Calculated properties

Crystal	Space group	System	Method	Remark	γ_surf [J/m²]
Mn4Co3	R-3	(3-1-21) surface	DFT-r2SCAN	-	2.46
Sr5ZrTi4O15(01-12) surface	R-3m, no. 166	-	DFT-r2SCAN	-	1.17
BiGaO3	R3m	(12-32) surface	DFT-r2SCAN	-	1.03
AgGaTeSe(20-1) surface	Cc, no. 9	-	r²SCAN+rVV10	-	0.43
fcc ruthenium metal(111) surface	-	-	DFT-r2SCAN	-	2.56
Sr2NbMoO6(11-1) surface	C2/m, no. 12	-	r²SCAN+rVV10	-	1.54
ScNi2Al	Fm-3m	(221) surface, no spin	DFT-r2SCAN	-	1.87
Mn10Sn3Ge3(10-10) surface	P-62m, no. 189	-	DFT-r2SCAN	-	0.89
UNi2	P63/mmc	(10-12) surface	DFT-r2SCAN	-	1.85
Na6CuGe2(10-10) surface	R-3m, no. 166	-	DFT-r2SCAN	-	0.39
Nb4FeP(211) surface	P4/mcc, no. 124	-	DFT-r2SCAN	-	2.27
Ba3FeN3(10-12) surface	P6_3/m, no. 176	-	DFT-r2SCAN	-	0.57
Tm2S3	Pnma	(101) surface	r²SCAN+rVV10	-	0.65
Hf3Se2(001) surface	I4/mmm, no. 139	-	DFT-r2SCAN	-	0.08
CdSnGeAsP(03-1) surface	P1, no. 1	-	r²SCAN+rVV10	-	0.83
LaMg3Mn2O8	Amm2	(110) surface	DFT-r2SCAN	perhaps lowered by a distortion	0.29
Mg16S15Br	I-43m	(110) surface	DFT-r2SCAN	-	0.59
WCr2(111) surface	Fd-3m, no. 227	NSP calculation	DFT-r2SCAN	-	3.73
MoSi2-type HfPd2(001) surface	-	-	DFT-r2SCAN	-	1.70
Ca2Pd6Sb(20-25) surface	R-3m, no. 166	-	DFT-r2SCAN	-	1.20
CaMg2P2(10-12) surface	P-3m1, no. 164	-	DFT-r2SCAN	-	0.88
Sr2Al2O5(110) surface	Ima2, no. 46	-	r²SCAN+rVV10	-	1.48
GdMn3V4O12(310) surface	Im-3, no. 204	-	r²SCAN+rVV10	-	1.66
Mg6SiO8(211) surface	Fm-3m, no. 225	-	DFT-r2SCAN	-	2.25